Computed values

We ran DFT-r2SCAN on Be5Pd4Co3 (P4/mmm, no. 123) and found that its volume is 10.8 Å³/atom.
When Ti2GeWN6 (P21/m, no. 11) is calculated with DFT-r2SCAN, the volume is 12.3 Å³/atom.
When LiYTeSe (R3m) is calculated with r²SCAN+rVV10, the volume is 25.6 Å³/atom.
We ran r²SCAN+U on ordered In0.5Ga0.5VO3 (R3, no. 146) and found that its volume is 10.7 Å³/atom.
We ran DFT-r2SCAN on In5ScO4 (P2/m, no. 10) and found that its volume is 18.3 Å³/atom.
We ran DFT-r2SCAN on Ni3Fe3MgP4 (P-6m2, no. 187) and found that its volume is 11.9 Å³/atom.
When BaO (P6222) is calculated with DFT-r2SCAN, the volume is 22.7 Å³/atom.
We ran DFT-HSE06 on HfRa2O4 (P21/c, no. 14) and found that its volume is 20.6 Å³/atom.